formula; case; method; remark; result
gaseous Ni(NH3); name: amminenickel; CCSD(T)//ωB97X-D3(BJ); "not checked against measurements; a ground state's spin is unsure; not a one-electron transition, so may not be a spectrum's first strong band"; "vertical ionization energy 5.77 eV; vertical electron affinity 0.49 eV"
gaseous Au(CO); name: carbonylgold; CCSD(T)//ωB97X-D3(BJ); not checked against measurements; "vertical ionization energy 7.90 eV; adiabatic ionization energy 7.53 eV; vertical electron affinity 1.45 eV; adiabatic electron affinity 1.82 eV; anion vertical detachment energy 2.29 eV"